ZnAu2Pd2 (C2/m, No. 12) by r2SCAN meta-GGA → mean interband ε2 from 800 to 2500 nm 23
Zn3PtSr2 (Fmmm, No. 69) by r2SCAN meta-GGA → bulk modulus 48 GPa
Fe3Ba2F10 (P21/c, No. 14) by r2SCAN+U → electron density of states mass 2.8 m_e, effective density of conduction states at 300 K 1.2e+20 per cm³, distance to the next conduction band of its spin 0.00 eV, hole mass 41 m_e, hole density of states mass 12 m_e, effective density of valence states at 300 K 1.1e+21 per cm³
Sn4InPt3Ba2 (P-4m2, No. 115) by r2SCAN meta-GGA → volume 25.3 Å³/atom